Ti3O3N2 in Cmcm by r²SCAN → formation energy -2.6 eV per atom
trigonal Rb2BaCu intermetallic in P-3m1, spin-orbit: if heavy by isotropic Eliashberg theory in r2SCAN → superconducting temperature by isotropic Eliashberg theory in r2SCAN, with any correction for spin-orbit coupling 0.0 K
tetragonal lithium magnesium silicide Li3MgSi4 in P41 by r²SCAN → formation energy -0.1 eV per atom
KBaHfNbO6 in F-43m by r²SCAN → density 6.59 g/cm³, energy above competing phases -7 meV/atom, cohesive energy 6.50 eV/atom